According to DFT-PBEsol, the (010) surface of M'-YTaO4 (P2/c) (5.4 Å film) has a conduction band minimum below the vacuum level of 3.01 eV.
According to DFT (LDA), a sheet of GeSb2Te4 (R3m) (1 layer) (remark: doubtful) has a conduction band minimum below the vacuum level of 4.35 eV.
At the HSE06@PBE level, In3Al2P3As2 (010) (No. 8) (8.2 Å thick film) shows a conduction band minimum below the vacuum level of 3.72 eV.
At the DFT-PBE level, In2CTe (11-20) (No. 160) (5.9 Å thick film) shows a conduction band minimum below the vacuum level of 4.12 eV.
At the DFT (r2SCAN) level, a sheet of Hf2ZrS3Se3 (Cm) (2 layers) (remark: doubtful) shows a conduction band minimum below the vacuum level of 5.13 eV.
According to DFT-PBEsol, the (11-20) surface of ScGaO3 (R3c) (7.7 Å film) has a conduction band minimum below the vacuum level of 3.86 eV.
At the DFT-PBEsol level, a sheet of In3Ga3S2Se4 (remark: doubtful) shows a conduction band minimum below the vacuum level of 4.24 eV.
At the hybrid DFT (HSE06) level, a substitutional iodine impurity at the sulfur site (IS) in a sheet of HfS2 (hafnium disulfide) (substituted fraction x = 1/24) (remark: doubtful) shows a conduction band minimum below the vacuum level of 4.85 eV.